First-principles data

At the SOGGA level, Al<sub>4</sub>InY<sub>5</sub> [P4/mmm] shows a N(E) within ~0.2 eV of E<sub>F</sub> of 0.382 states/eV per atom.
According to SOGGA, Ir<sub>2</sub>Mg<sub>3</sub>Ru<sub>2</sub>ScZn<sub>4</sub> [Cm] (remark: doubtful: it includes the strain energy of another functional's geometry) has a formation energy of -0.20 eV atom⁻¹.